Computed values

We ran r2SCAN on RhMgSr<sub>2</sub>O<sub>6</sub> [No. 87] and found that its volume is 12.1 Å³/atom.
When VK<sub>2</sub>I<sub>5</sub> [No. 5] is calculated with r²SCAN+U+rVV10, the volume is 45.3 Å³/atom.